At the r²SCAN+U level, Li₂Mn₃O₈Sb (P1̄, triclinic) shows a sizes of spin moments (with spin-orbit coupling, Mn) of 3.36 μB and a net spin moment (with spin-orbit coupling) of 4.00 μB per formula unit.

According to DFT-r2SCAN, AuF₆Pd (P2₁/c, monoclinic) has a sizes of spin moments (with spin-orbit coupling, Au) of 0.49 μB.

At the DFT-r2SCAN level, CoGaIrSc (F4̄3m, cubic) shows a sizes of spin moments (with spin-orbit coupling, Co) of 1.16 μB.

At the DFT-r2SCAN level, CoIrNi₂ (I4̄m2, tetragonal) shows a sizes of spin moments (with spin-orbit coupling, Co) of 2.11 μB, a sizes of spin moments (with spin-orbit coupling, Ni) of 0.82 μB, a sizes of spin moments (with spin-orbit coupling, Ir) of 0.80 μB and a net spin moment (with spin-orbit coupling) of 4.33 μB per formula unit.